Computed values

crystal; case; theory; remark; result
α-cristobalite SiO2(101) with 4.9 single silanols per nm²; band of the torsion of OH bonded to Hf (one mode per cell) at the reacting site before the step Hf-O-H* + HfCl4 → Hf-O-HfCl3* + HCl (earlier: HfCl4 binds at O-H and loses Cl as HCl, then H2O replaces the grafted group's Cl with OH, releasing HCl (three times)), 1.6 nm² cell; PBEsol; "not checked against measurements; less sure, as it couples to atoms that were held; rough, from few k-points"; IIR per cell (in-plane, x + y) 10 km/mol
Si(100)-(2×1):H with one H bonded to each Si of every dimer; band of the symmetric C-H stretch of CH3 bonded to O (3 modes per cell) at the reacting site after the step Si-H* + Hf(OMe)4 → Si-Hf(OMe)3* + MeOH, 1.2 nm² cell; PBEsol; "not checked against measurements; the product may have lower forms"; surface-normal component of the infrared intensity per cell 45 km/mol
bare Ru(0001); band of the antisymmetric C-H stretch of CH3 bonded to N (2 modes per cell) at the reacting site after the step SiMe3* → SiMe2* + Me* (earlier: SiMe3(NMe2) dissociates at its bond to NMe2), 1.0 nm² cell; PBEsol; "not checked against measurements; the product may have lower forms"; surface-normal component of the infrared intensity per cell 0.9 km/mol
clean Mo(110) surface; band of the Mo-O stretch of O bonded to C and Mo (one mode per cell) at the reacting site after the step W(CO)6 → W(CO)5* + CO*, 1.1 nm² cell; rev-vdW-DF2; "not checked against measurements; the product may have lower forms"; surface-normal component of the infrared intensity per cell 1.4 km/mol
amorphous InGaZnO₄ with a surface OH density of 6.9 nm⁻²; band of the Ga-O stretch of OH bonded to Ga (2 modes per cell) at the reacting site after the step O-HfCl3* + H2O → O-HfCl2(OH)* + HCl (earlier: HfCl4 binds at O-H and loses Cl as HCl), 1.2 nm² cell; PBEsol; "not checked against measurements; one small patch, and a learned potential made the glass; other bonds also changed, which the equation doesn't show; the product may have lower forms"; surface-normal component of the infrared intensity per cell 16 km/mol
clean Si₀.₅Ge₀.₅(001)-(2×1) surface; band of the antisymmetric C-H stretch of CH3 bonded to Si (2 modes per cell) at the reacting site after the step SiH3CH3(g) → SiH2CH3* + H* (at the two atoms of one dimer (bare Si and bare Si)), 2.5 nm² cell; r²SCAN+rVV10; "not checked against measurements; the product may have lower forms"; surface-normal component of the infrared intensity per cell 3.4 km/mol
β-Si₃N₄(101̄0) functionalized with NH₂ at 4.5/nm² and NH at 4.5/nm²; "band of the Hf-Cl stretch of Cl bonded to Hf (mixed with the wag of NH2 bonded to Si; the higher in wavenumber of 2 such; 2 modes per cell) at the reacting site after the step N-H* + HfCl4 → N-HfCl3* + HCl, 1.3 nm² cell"; PBEsol; "not checked against measurements; the product may have lower forms; less sure, as it couples to atoms that were held; rough, from few k-points"; IIR per cell (in-plane, x + y) 100 km/mol
clean Rh(111) surface; "band of the rock of CH3 bonded to N (the highest in wavenumber of 3 such; one mode per cell) at the reacting site after the step SiMe3(NMe2) → SiMe3* + NMe2*, 1.0 nm² cell"; r²SCAN+rVV10; "not checked against measurements; the product may have lower forms"; surface-normal component of the infrared intensity per cell 0.4 km/mol